Calculated properties

r2SCAN+rVV10 gives the reaction Ge-H* + PH2(tBu) → Ge-PH2* + isobutane (PH2(tBu) = (tert-butyl)phosphine) on Si0.5Ge0.5(100)-(2×1), with one H on each dimer atom (1.22 nm² cell) (remark: a structure isn't fully relaxed; one random arrangement of the alloy) a H–C separation at the saddle point for the bond that forms of 1.64 Å, a P–Ge separation at the saddle point for the bond that forms of 2.85 Å, a Ge–H separation at the saddle point for the bond that breaks of 1.71 Å, a P–C separation at the saddle point for the bond that breaks of 2.65 Å and a lower limit of the transition-state imaginary frequency of 946 cm⁻¹.

r2SCAN+rVV10 gives the reaction Ru(CO)3(dmbd·H)* + H2 → RuH(CO)3* + dmbd·H2 on amorphous WO3 with 4.1 OH per nm² (a model of tungsten's native oxide), carrying the product of O-H* + Ru(dmbd)(CO)3 → O-Ru(CO)3(dmbd·H)* (1.46 nm² of surface per supercell) (remark: one patch of a glass that a learned potential made) a H–C separation at the saddle point for the bond that forms of 1.55 Å, a Ru–H separation at the saddle point for the bond that forms of 1.69 Å, a H-H distance at the transition state, for a bond that the reaction breaks of 1.05 Å, a Ru–C separation at the saddle point for the bond that breaks of 2.34 Å, a lower limit of the transition-state imaginary frequency of 962 cm⁻¹ and a zero-point correction to the activation energy measured from the separated reactants of 0.09 eV.

r2SCAN+rVV10 predicts that the reaction O-H* + Mo(PhEt)2 → O-Mo(PhEt)(PhEt·H)* (Mo(PhEt)2 = bis(ethylbenzene)molybdenum) on amorphous MoO3 with 4.1 OH per nm² (a model of molybdenum's native oxide) (1.46 nm² cell) (remark: one patch of a glass that a learned potential made; other bonds change too) has a H–C separation at the saddle point for the bond that forms of 1.44 Å, a Mo–O separation at the saddle point for the bond that forms of 2.08 Å, an O–H separation at the saddle point for the bond that breaks of 1.33 Å and a lower limit of the transition-state imaginary frequency of 1350 cm⁻¹.

r2SCAN+rVV10 predicts that the reaction N-H* + RuCp2 → N-Ru(C5H5)* + CpH (RuCp2 = bis(cyclopentadienyl)ruthenium) on (NH2 + H)/Si(100)-(2×1) (1 NH2 and 1 H per dimer, all NH2 on the same side of the row) (1.18 nm² of surface per supercell) has a H–C separation at the saddle point for the bond that forms of 1.29 Å, a Ru–N separation at the saddle point for the bond that forms of 2.13 Å, a N–H separation at the saddle point for the bond that breaks of 1.42 Å, a smallest of the 5 scissile ruthenium–carbon bond distances at the transition state of 2.14 Å, a longest of the 5 scissile Ru–C bond lengths in the TS geometry of 2.99 Å and a lower limit of the transition-state imaginary frequency of 1017 cm⁻¹.

r2SCAN+rVV10 predicts that the reaction C5H7N2* + H2O → IMe + OH* at a full inhibitor layer of 1,3-dimethylimidazol-2-ylidene (bound by IMe → C5H7N2* + ½ H2; 3.4 per nm²) on clean Cu(111) (1.48 nm² of surface per supercell) has a H–C separation at the saddle point for the bond that forms of 1.45 Å, an O–H separation at the saddle point for the bond that breaks of 1.18 Å, a smallest of the 3 scissile carbon–copper bond distances at the transition state of 1.97 Å, a longest of the 3 scissile C–Cu bond lengths in the TS geometry of 3.60 Å, a lower limit of the transition-state imaginary frequency of 1000 cm⁻¹ and a zero-point correction to the activation energy measured from the separated reactants of -0.01 eV.

r2SCAN+rVV10 gives the reaction Co(C5H5)* + H2 → CoH* + CpH on methylated amorphous SiO2 (a model of SiOCH), with 2.8 Si-CH3 and 1.4 OH per nm², carrying the product of O-H* + CoCp2 → O-Co(C5H5)* + CpH (1.45 nm² cell) (remark: one patch of a glass that a learned potential made; the precursor's own reaction is doubtful; the slab may have a lower form) a H–C separation at the saddle point for the bond that forms of 1.46 Å, a Co–H separation at the saddle point for the bond that forms of 1.45 Å, a H-H distance at the transition state, for a bond that the reaction breaks of 2.02 Å, a smallest of the 5 scissile cobalt–carbon bond distances at the transition state of 2.04 Å, a longest of the 5 scissile Co–C bond lengths in the TS geometry of 2.14 Å and a lower limit of the transition-state imaginary frequency of 613 cm⁻¹.

r2SCAN+rVV10 gives the reaction O-H* + Ru(chd)(CO)3 → O-Ru(CO)3(chd·H)* (Ru(chd)(CO)3 = tricarbonyl(1,3-cyclohexadiene)ruthenium) on disordered RuO2 layer on Ru(0001), with 3.8 OH per nm² (a model of ruthenium's native oxide) (1.57 nm² cell) (remark: one patch of a glass that a learned potential made; other bonds change too) a H–C separation at the saddle point for the bond that forms of 1.30 Å, a Ru–O separation at the saddle point for the bond that forms of 2.01 Å, an O–H separation at the saddle point for the bond that breaks of 1.30 Å and a lower limit of the transition-state imaginary frequency of 1350 cm⁻¹.

r2SCAN+rVV10 predicts that the reaction C5H4N* + H2O → pyridine + OH* at a full inhibitor layer of pyridine (bound by pyridine → C5H4N* + ½ H2; 4.2 per nm²) on clean Pt(111) (1.67 nm² of surface per supercell) has a H–C separation at the saddle point for the bond that forms of 1.23 Å, an O–H separation at the saddle point for the bond that breaks of 1.52 Å, a C–Pt separation at the saddle point for the bond that breaks of 2.15 Å, a N–Pt separation at the saddle point for the bond that breaks of 2.06 Å, a lower limit of the transition-state imaginary frequency of 523 cm⁻¹ and a zero-point correction to the activation energy measured from the separated reactants of -0.06 eV.

r2SCAN+rVV10 gives the reaction O-H* + RuCp2 → O-Ru(C5H5)* + CpH (RuCp2 = bis(cyclopentadienyl)ruthenium) on rutile SnO2(110), hydroxylated (terminal OH: 4.7 nm⁻², bridging OH: 4.7 nm⁻²) (1.29 nm² of surface per supercell) (remark: other bonds change too; sensitive to the slab's thickness) a H–C separation at the saddle point for the bond that forms of 1.11 Å, a Ru–O separation at the saddle point for the bond that forms of 2.85 Å, an O–H separation at the saddle point for the bond that breaks of 2.15 Å, a smallest of the 5 scissile ruthenium–carbon bond distances at the transition state of 2.18 Å, a longest of the 5 scissile Ru–C bond lengths in the TS geometry of 2.43 Å and a lower limit of the transition-state imaginary frequency of 117 cm⁻¹.

r2SCAN+rVV10 gives the reaction N-H* + Ru(EtCp)2 → N-Ru(EtCp)* + EtCpH (Ru(EtCp)2 = bis(ethylcyclopentadienyl)ruthenium) on a-Si3N4 with 4.3 F/nm² and 4.3 NH/nm² (1.16 nm² of surface per supercell) (remark: one patch of a glass that a learned potential made; the slab has a lower form) a H–C separation at the saddle point for the bond that forms of 1.33 Å, a Ru–N separation at the saddle point for the bond that forms of 2.18 Å, a N–H separation at the saddle point for the bond that breaks of 1.38 Å, a smallest of the 5 scissile ruthenium–carbon bond distances at the transition state of 2.20 Å, a longest of the 5 scissile Ru–C bond lengths in the TS geometry of 3.04 Å and a lower limit of the transition-state imaginary frequency of 1239 cm⁻¹.

r2SCAN+rVV10 gives the reaction Mo(cht)(CO)2* + H2 → MoH(CO)2(cht·H)* (with further changes of bonds) on Mo(cht)(CO)2*-decorated amorphous Ta2O5 (4.7 OH per nm²), made by Mo(cht)(CO)3 → Mo(cht)(CO)2* + CO (1.27 nm² of surface per supercell) (remark: one patch of a glass that a learned potential made; other bonds change too; the slab has a lower form) a H–C separation at the saddle point for the bond that forms of 1.58 Å, a Mo–H separation at the saddle point for the bond that forms of 1.76 Å, a H-H distance at the transition state, for a bond that the reaction breaks of 1.08 Å and a lower limit of the transition-state imaginary frequency of 1010 cm⁻¹.

r2SCAN+rVV10 gives the reaction C8H10N* + H2O → PhNMe2 + OH* at a full inhibitor layer of N,N-dimethylaniline (bound by PhNMe2 → C8H10N* + ½ H2; 1.9 per nm²) on clean Ru(0001) (1.57 nm² of surface per supercell) a H–C separation at the saddle point for the bond that forms of 1.42 Å, an O–H separation at the saddle point for the bond that breaks of 1.26 Å, a N–Ru separation at the saddle point for the bond that breaks of 2.24 Å, a smallest of the 7 scissile carbon–ruthenium bond distances at the transition state of 2.14 Å, a longest of the 7 scissile C–Ru bond lengths in the TS geometry of 2.54 Å and a lower limit of the transition-state imaginary frequency of 1342 cm⁻¹.

r2SCAN+rVV10 predicts that the reaction C6H6O3P* + H* → C6H6 + HO3P* at a full inhibitor layer of phenylphosphonic acid (bound by PhPO3H2 + OH* → PC6H5O3* + H* + H2O; 3.3 per nm²) on amorphous HfO2 with 6.7 OH per nm² (1.19 nm² cell) (remark: one patch of a glass that a learned potential made) has a H–C separation at the saddle point for the bond that forms of 1.10 Å, a P–C separation at the saddle point for the bond that breaks of 2.34 Å, an O–H separation at the saddle point for the bond that breaks of 2.01 Å, a lower limit of the transition-state imaginary frequency of 87 cm⁻¹ and a zero-point correction to the energy barrier (ΔZPE‡) of -0.03 eV.